We ran ωB97M-V//ωB97X-D3(BJ) on the gas-phase dissociative electron attachment e⁻ + AlCl3(CO) → AlCl2(CO)⁻ (as loosely held pieces) + Cl (remark: not checked against measurements) and found that its thermochemical threshold energy at 0 K is 2.94 eV. When the gas-phase dissociative ionization e⁻ + AuCl(CNMe) → Au(CNMe) + Cl⁺ + 2 e⁻ (CNMe: methyl isocyanide) is calculated with r2SCAN-D4//ωB97X-D3(BJ) (remark: not checked against measurements), the thermochemical threshold energy at 0 K is 17.86 eV.